Calculated properties

We ran the study of adsorption in BEEF-vdW (on RPBE's structures) on the (001) surface of CsAg2Te2 in I4/mmm (slab: large) and found that its BEEF-vdW ensemble standard deviation of the HCOO adsorption energy is 0.38 eV.